When *SiH2N(CH3)2 → *SiHN(CH3)2 + *H on the Co/Si-terminated CoSi(100) facet is calculated with optB88-vdW//rev-vdW-DF2 (remark: the same calculation in rev-vdW-DF2 missed its lab check), the barrier height from the adsorbed reactant to the transition state is 0.39 eV. When the reaction SiCl2* → SiCl* + Cl* on Ni/Si-terminated NiSi(111) is calculated with rev-vdW-DF2 (remark: this method missed its lab check), the barrier height from the adsorbed reactant to the transition state is 0.35 eV and the transition-state energy relative to the gas-phase reactant is -2.05 eV. We ran r²SCAN+rVV10//rev-vdW-DF2 on the surface reaction SiH(CH3)3_ads → Si(CH3)3_ads + H_ads on Ir(111) with 11.6 × 10¹⁴ cm⁻² of preadsorbed F (A = 1.03 nm²) (remark: the same calculation in rev-vdW-DF2 missed its lab check on clean surfaces' barriers; an adsorbed state may be short-lived; the top lies below the separated reactants or products) and found that its barrier height from the adsorbed reactant to the transition state is -0.15 eV. When *COOH → *CO2 + *H on the Al/Rh-terminated RhAl(110) facet is calculated with RPBE//rev-vdW-DF2, the barrier height from the adsorbed reactant to the transition state is 1.18 eV. When the reaction Ru(chd)(CO)2* → Ru(CO)2* + chd* on Ru(10-15) (chd: 1,3-cyclohexadiene) is calculated with RPBE//rev-vdW-DF2 (remark: the barrier may be far too high, as the path may not begin at the reactant's lowest pose), the barrier height from the adsorbed reactant to the transition state is 0.70 eV. We ran RPBE//rev-vdW-DF2 on the carbon-depositing step CNC* → CN* + C* on the (111) face of nickel and found that its barrier height from the adsorbed reactant to the transition state is 0.59 eV. When Mo(CO)6* → Mo(CO)5* + CO* on Mo(110) with 4.6 CO/nm² preadsorbed (A = 1.75 nm²) is calculated with optB88-vdW//rev-vdW-DF2 (remark: the same calculation in rev-vdW-DF2 missed its lab check on clean surfaces' barriers; the barrier may be too high, as the path starts above the reactants' lowest state), the barrier height from the adsorbed reactant to the transition state is 0.37 eV, the transition-state energy relative to the gas-phase reactant is -3.87 eV and the difference in gas-referenced transition-state energy between the covered and clean surfaces (covered − clean) is 0.50 eV. When the reaction Co(iPr-amd)2* → Co(CH3CH(CH2)NC(CH3)NCH(CH3)CH3)(iPr-amd)* + H* on Co(0001) (iPr-amd: N,N'-diisopropylacetamidinate) is calculated with RPBE//rev-vdW-DF2 (remark: may be bound too weakly, as this method favours another spin; the reactant is unbound in this method, so this means little), the barrier height from the adsorbed reactant to the transition state is 1.54 eV. We ran r²SCAN+rVV10//rev-vdW-DF2 on the reaction NiCl* → Ni* + Cl* on Si-terminated NiSi2(111) (remark: the same calculation in rev-vdW-DF2 missed its lab check) and found that its barrier height from the adsorbed reactant to the transition state is 1.21 eV. We ran r²SCAN+rVV10//rev-vdW-DF2 on *CHNH → *HCN + *H over Cu(111) (remark: the same calculation in rev-vdW-DF2 missed its lab check) and found that its barrier height from the adsorbed reactant to the transition state is 1.46 eV. We ran RPBE//rev-vdW-DF2 on the reaction Cu(acac)2* → Cu(acac)* + acac* on Al-terminated θ-CuAl2(001) (acac: acetylacetonate) (remark: a bond is so stretched that an adsorbate may be little more than its pieces; the saddle has no imaginary mode on a rigid slab; the surface itself rearranges; it probably has a faster way to split) and found that its barrier height from the adsorbed reactant to the transition state is 0.13 eV. When *SiHCH3 → *SiCH3 + *H on t-WSi2(112) (tetragonal phase, Si-terminated) is calculated with rev-vdW-DF2 (remark: this method missed its lab check; the barrier may be too low, as DFT didn't follow the whole path), the barrier height from the adsorbed reactant to the transition state is 0.51 eV. We ran r²SCAN+rVV10//rev-vdW-DF2 on the reaction SiBrN(CH3)2* → N(CH3)2* + SiBr* on Si-terminated NbSi2(10-12) (remark: the same calculation in rev-vdW-DF2 missed its lab check) and found that its barrier height from the adsorbed reactant to the transition state is 0.41 eV. When the reaction SiHF2* → SiF2* + H* on Si-terminated Mo3Si(110) is calculated with r²SCAN+rVV10//rev-vdW-DF2 (remark: the same calculation in rev-vdW-DF2 missed its lab check), the barrier height from the adsorbed reactant to the transition state is 0.49 eV. When *Ti(NH3)F → *Ti(NH2)F + *H on the N/Ti-terminated TiN(100) facet is calculated with rev-vdW-DF2 (remark: this method missed its lab check), the barrier height from the adsorbed reactant to the transition state is 0.45 eV. We ran optB88-vdW//rev-vdW-DF2 on SiBr2I* decomposition to SiBr2* + I* on the Si termination of C49-TiSi2(021) in the a < c < b cell setting (remark: the same calculation in rev-vdW-DF2 missed its lab check; the surface itself rearranges; a bond is so stretched that an adsorbate may be little more than its pieces; a lower path, on which other bonds change too, may exist; the barrier may be far too high, as the path may not begin at the reactant's lowest pose) and found that its barrier height from the adsorbed reactant to the transition state is 0.44 eV.